At the r2SCAN level, the (201) surface of NaTaPd6 [P4/mmm] shows a vacuum work function of 4.19 eV.

According to r2SCAN, ScMn₆Ge₆ [P6/mmm, hexagonal] has a total magnetic moment per atom of 0.00 μB/atom.

At the r2SCAN level, NbNi6Al [P63/mmc] shows a bulk elastic modulus of 216 GPa.

According to r2SCAN, MnAu3Sn4 [P3m1] has a formation energy per atom of -0.12 eV per atom.